formula, symmetry, method, elastic constant C44 [GPa], Poisson's ratio (Hill average), longitudinal speed of sound in a polycrystal [km/s], transverse speed of sound in a polycrystal [km/s], elastic Debye temperature [K]
Lu3As2Se, P-3m1, SevenNet-l3i5 (machine-learned potential), 52.59, 0.275, 3.822, 2.130, 247.7